First-principles data

| compound | space group | theory | result |
|---|---|---|---|
| ilmenite-type TlSbO₃ | - | r²SCAN+rVV10 shifted to the HSE06 gap | refractive index at 589 nm (across c) 2.17; refractive index at 589 nm (along c) 2.12 |
| monoclinic NaLiGa₂Si₄O₁₂ | C2, No. 5 | r2SCAN meta-GGA | hole mass (along b) 2.6 m_e; hole mass (at 2° from c) 3.0 m_e; hole mass (at 2° from the normal to the bc plane) 14 m_e |
| orthorhombic O | Fmmm, No. 69 | r²SCAN+rVV10 | mean Bader basin volume (O) 13.7 Å³ |
| monoclinic FePd₆Au₃ | P2₁/m, No. 11 | r2SCAN meta-GGA | net moment 0.5 μB/atom |